Simulation summary

| compound | symmetry | theory | theoretical band gap [eV] |
|---|---|---|---|
| Cu₂ZnGeTe₃S | No. 8 | HSE06 | 0.60 |
| Na₂TiBr₆ | No. 148 | HSE06+D3 | 2.63 |
| YAlSiO₅ | No. 55 | r2SCAN | 5.20 |
| RbNi₂F₆ | No. 227 | r2SCAN | 0.00 |
| Sr₃Ga₄O₉ | No. 2 | DD-r2SCANH with spin-orbit coupling | 6.28 |
| ordered AgInSe₁.₅S₀.₅ | No. 5 | an optimally tuned hybrid with spin-orbit coupling | 1.43 |
| Ag₂SnTeS₂ | No. 44 | HSE06 | 0.94 |
| RaSr₂O₃ | No. 164 | HSE06 | 3.99 |
| Ba₂SiS₄ (barium orthothiosilicate) | No. 62 | HSE06 | 4.12 |
| GdScO₃ (gadolinium scandium oxide) | No. 73 | HSE06 | 5.23 |
| K₃Ta(O₂)₄ (potassium tetraperoxotantalate(V)) | No. 121 | HSE06 | 5.47 |
| ordered Mg₀.₅Cd₀.₅SiP₂ | No. 82 | r2SCAN | 1.74 |